Calculated properties

| formula | system | method | remark | 1-sigma scatter of the In 3d core-electron binding energy shift (ΔCEBE) across 4 sites where the atom concerned is indium [eV] |
|---|---|---|---|---|
| InGaZnO4 (amorphous, low density, 5.24 g/cm³) | nearest metal to an H on metal at an O vacancy holding one H (charge +1) | r2SCAN ΔSCF | not checked against measurements; a learned potential made the glass; some sites include a lasting rearrangement of the glass | 0.20 |